First-principles data

RPBE//rev-vdW-DF2 run on the reaction cyclo[C(CHCH)CHCHCHCH]* → cyclo[C(CHC)CHCHCHCH]* + H* on Al-terminated RuAl(100) finished: transition-state energy relative to the adsorbed reactant = 1.23 eV
optB88-vdW//rev-vdW-DF2 run on dissociation of adsorbed SiClF2 into adsorbed SiF2 and Cl on Si/Ti-terminated C54 TiSi2(131) (a < b < c setting) (remark: the same calculation in rev-vdW-DF2 missed its lab check) finished: transition-state energy relative to the adsorbed reactant = 0.00 eV
RPBE//rev-vdW-DF2 run on decomposition of surface-bound RuO4 to surface-bound RuO3 and oxygen adatom on Ru(10-11) (remark: it probably has a faster way to split) finished: transition-state energy relative to the adsorbed reactant = 0.06 eV, transition-state energy relative to the gas-phase reactant = -4.31 eV
RPBE//rev-vdW-DF2 run on reaction Ru(CH3C(O)CC(CH3)O)(acac)2* → Ru(acac)2* + CH3C(O)CC(CH3)O* on Ru/Si-terminated CsCl-type RuSi(110), acac: acetylacetonate finished: transition-state energy relative to the adsorbed reactant = 0.36 eV
rev-vdW-DF2 run on CO2(a) → CO(a) + O(a) on the Si-terminated (112) face of the tetragonal polymorph of MoSi2 (remark: this method missed its lab check) finished: transition-state energy relative to the adsorbed reactant = 0.70 eV, transition-state energy relative to the gas-phase reactant = -0.15 eV
r2SCAN+rVV10//rev-vdW-DF2 run on I loss from Al(CH3)2ClI* to give Al(CH3)2Cl* and I* on the Al-terminated (001) facet of θ-CuAl2 already covered by 8.2 Cl adatoms per nm², cell cross-section 1.46 nm^2 (remark: the same calculation in rev-vdW-DF2 missed its lab check on clean surfaces' barriers; the surface itself rearranges; the layer rearranges into a higher form than its reference, and a lower one may exist; only an estimate, as no saddle converged) finished: transition-state energy relative to the adsorbed reactant = 0.35 eV, activation barrier for the back reaction starting from separately adsorbed products = 0.21 eV
rev-vdW-DF2 run on reaction Hf(N(CH3)2)(NH)* → Hf(N(CH3)2)* + NH* on Hf/N-terminated HfN(100) (remark: this method missed its lab check; the program warned about an electronic state) finished: transition-state energy relative to the adsorbed reactant = 2.38 eV
rev-vdW-DF2 run on reaction Ni(iPr-dad)2* → Ni(CH3CH(CH3)NCHCNCH(CH3)CH3)(iPr-dad)* + H* on Si-terminated NiSi2(111), iPr-dad: 1,4-diisopropyl-1,4-diazabutadiene (remark: this method missed its lab check) finished: transition-state energy relative to the adsorbed reactant = 1.25 eV, transition-state energy relative to the gas-phase reactant = -0.03 eV
optB88-vdW//rev-vdW-DF2 run on decomposition of surface-bound SiI3CH3 to surface-bound SiI2CH3 and iodine adatom on Cu(111) (remark: the same calculation in rev-vdW-DF2 missed its lab check) finished: transition-state energy relative to the adsorbed reactant = 0.08 eV, transition-state energy relative to the gas-phase reactant = -0.86 eV
RPBE//rev-vdW-DF2 run on reaction Mo(CH2CHCH2)(Cp)* → Mo(CH2CHCH2)* + (Cp)* on Mo(111) (remark: DFT didn't follow the whole path) finished: transition-state energy relative to the adsorbed reactant = 0.94 eV
optB88-vdW//rev-vdW-DF2 run on surface reaction CH3N(CH3)CH2CHN(CH2)CH3_ads → CH3N(CH3)CH2CN(CH2)CH3_ads + H_ads on CoAl(110), Al/Co termination (remark: the same calculation in rev-vdW-DF2 missed its lab check) finished: transition-state energy relative to the adsorbed reactant = 0.72 eV
rev-vdW-DF2 run on detachment of the C(CHCH3)CHCHCHCH ring from Rh(cyclo[C(CHCH3)CHCHCHCH])* on Rh(211), with both the ring and Rh remaining adsorbed (remark: this method missed its lab check; close to its periodic image, so may depend on the cell's size) finished: transition-state energy relative to the adsorbed reactant = 0.47 eV
RPBE//rev-vdW-DF2 run on C2H6* ⟶ 2 CH3* on tetragonal WSi2(112) with Si termination (remark: the reactant is unbound in this method, so this means little) finished: transition-state energy relative to the adsorbed reactant = 2.03 eV
rev-vdW-DF2 run on surface reaction CH3CH(CH3)NC(CH3)N_ads → CH3C(CH3)NC(CH3)N_ads + H_ads on CoSi(100), Co/Si termination (remark: this method missed its lab check) finished: transition-state energy relative to the adsorbed reactant = 0.83 eV
r2SCAN+rVV10//rev-vdW-DF2 run on the reaction Ta(NH)Br4* → Ta(NH)Br3* + Br* on N-terminated ε-TaN(10-11) (remark: the same calculation in rev-vdW-DF2 missed its lab check) finished: transition-state energy relative to the adsorbed reactant = 0.04 eV
RPBE//rev-vdW-DF2 run on dissociation of adsorbed Al(Me-amd)(C2H5)2 into adsorbed Al(C2H5)2 and adsorbed Me-amd on the Al/Sc-terminated (111) surface of Al3Sc, Me-amd: N,N'-dimethylacetamidinate (remark: the reactant is unbound in this method, so this means little) finished: transition-state energy relative to the adsorbed reactant = 0.13 eV
rev-vdW-DF2 run on the reaction SiClCH3* → SiCH3* + Cl* on Si-terminated NbSi2(10-12) (remark: this method missed its lab check; only an estimate, as no saddle converged) finished: transition-state energy relative to the adsorbed reactant = 0.17 eV
r2SCAN+rVV10//rev-vdW-DF2 run on reaction Ti(CH3CH(CH3)O)* → Ti(CH3C(CH3)O)* + H* on N/Ti-terminated TiN(100) (remark: the same calculation in rev-vdW-DF2 missed its lab check; the barrier may be too low, as DFT didn't follow the whole path; the top lies below the separated reactants or products) finished: transition-state energy relative to the adsorbed reactant = 0.75 eV
RPBE//rev-vdW-DF2 run on Cl transfer from Al(CH3CH(CH2)CH3)3Cl* to the Al-terminated γ-TiAl(110) surface to give Al(CH3CH(CH2)CH3)3* and Cl* finished: transition-state energy relative to the adsorbed reactant = 0.76 eV
optB88-vdW//rev-vdW-DF2 run on MoO(OH)Cl* decomposition to MoO(OH)* + Cl* over Mo/N-terminated β-Mo2N(001) (remark: the same calculation in rev-vdW-DF2 missed its lab check) finished: transition-state energy relative to the adsorbed reactant = 0.11 eV
r2SCAN+rVV10//rev-vdW-DF2 run on fragmentation of adsorbed CCCHCO into CHCC and CO adspecies on Si-terminated CoSi2(111) (remark: the same calculation in rev-vdW-DF2 missed its lab check) finished: transition-state energy relative to the adsorbed reactant = 0.98 eV
r2SCAN+rVV10//rev-vdW-DF2 run on the reaction Rh(CH2CHCH2)2* → Rh(CH2CHCH2)* + CH2CHCH2* on Si-terminated MnP-type RhSi(011) (axes b < a < c) (remark: the same calculation in rev-vdW-DF2 missed its lab check) finished: transition-state energy relative to the adsorbed reactant = 0.57 eV
optB88-vdW//rev-vdW-DF2 run on scission of CH3OH* into CH2OH* and H* on the (011) face of IrSi terminated by Si (axes b < a < c) (remark: the same calculation in rev-vdW-DF2 missed its lab check) finished: transition-state energy relative to the adsorbed reactant = 1.53 eV, transition-state energy relative to the gas-phase reactant = 0.58 eV
r2SCAN+rVV10//rev-vdW-DF2 run on surface reaction CH2C_ads → CHC_ads + H_ads on Ti5Si3(0001), Si/Ti termination (remark: the same calculation in rev-vdW-DF2 missed its lab check; run without spin, with rev-vdW-DF2's change with spin added; the program warned about an electronic state) finished: transition-state energy relative to the adsorbed reactant = 0.32 eV